How well do first-principles methods describe CoVO3 (P-1)?

Curie-Weiss temperature. Calculations give -0.84 K with r2SCAN+U and 19 K with r2SCAN linear response. In the lab it is -22 K (triclinic distorted ilmenite, dc susceptibility).

Néel temperature. Calculations give 110 K with r2SCAN+U. In the lab it is 142 K (triclinic distorted ilmenite).